DFT results

When a cotunnite PbCl2(001) slab (Pnma) (film 19.9 angstroms in thickness) is calculated with DFT (LDA), the electron affinity is 4.3 eV. When an Ir2BiO6(11-20) slab (P-31m) (film 10.6 angstroms in thickness) is calculated with DFT-HSE06 (remark: not the ground state), the ionization energy is 6.0 eV. When Zr substituting for Y (site 1 of 2) in Y3Sc4N7 (R-3m) (substitution level 1/9) is calculated with SCAN+rVV10, the theoretical widest gap near the Fermi level is 0.320 eV and the theoretical gap between filled and empty levels is 0.000 eV. When a neutral missing Si atom (next to 2 Ge and 2 Si) in GeSi2 (P2/m) (48-atom cell, Ge-rich growth conditions) is calculated with DFT-PBEsol, the formation energy is 2.9 eV. We ran DFT-r2SCAN on RbLi2InCl6 (R-3) and found that its volume is 28 Å³/atom. We ran DFT-r2SCAN on BaPtN (P4_2/mmc) and found that its lattice constant a is 3.858 Å and its lattice constant c is 8.471 Å. We ran DFT-r2SCAN on Te substituting for S in chalcopyrite CuAlS2 (substitution level 1/16) and found that its substitution energy is 1.7 eV. We ran DFT-PBEsol on Li substituting for Fe in L12 Fe3Ga (Pm-3m) (1 in 24) and found that its lattice constant a is 3.598 Å, its mean distance from the doped site to its 12 nearest neighbours is 2.555 Å and its change in volume per atom is -0.033 %. When MnP-type PdSi (Pnma) is calculated with PBEsol+DMFT, the theoretical band gap is 0.0 eV. In the lab, PdSi (Pnma) shows a band gap of 0 eV (B31, a metal, no gap). When a BeZn2STe2(10-10) slab (P6_3mc) (film 6.9 angstroms in thickness) is calculated with HSE12+SOC, the electron affinity is 3.0 eV. We ran DFT (LDA) on a Fe5Pd7(100) slab (C2/m) (film 13.2 angstroms in thickness) and found that its density of states within about 0.2 eV of the Fermi level is 0.895 states/eV per atom, its spin polarisation near the Fermi level is -65.29 % and its largest spin moment on one atom is 3.209 μB. We ran DFT-r2SCAN on a ZrPtIn(110) slab (F-43m) (film 4.5 angstroms in thickness) and found that its theoretical band gap is 0.0 eV. When CoCu2Al (R3m) is calculated with EAM (force field), the shear modulus (Hill average) is 28.86 GPa, the Young's modulus (Hill average) is 78.01 GPa, the elastic constant C11 is 135.9 GPa, the elastic constant C12 is 65.34 GPa, the elastic constant C13 is 54.04 GPa and the elastic constant C33 is 171.4 GPa. We ran r²SCAN+D4 on a neutral missing Zn atom (site 3 of 3) in Cd4Zn3Te7 (Imm2) (supercell size: 28 atoms) (remark: doubtful) and found that its net spin moment of the cell is 0.292 μB and its largest spin moment on one atom is 0.064 μB. We ran DFT-HSE06 on a neutral Cd-on-Te antisite (next to 4 Cd) in Mg3Cd3Se4Te2 (P3m1) (48-atom cell) and found that its theoretical widest gap near the Fermi level is 1.180 eV and its theoretical gap between filled and empty levels is 0.000 eV. When a neutral H interstitial in Cd5ZnTe6 (Pm) (supercell size: 24 atoms) is calculated with DFT-PBEsol, the theoretical widest gap near the Fermi level is 0.461 eV and the theoretical gap between filled and empty levels is 0.000 eV.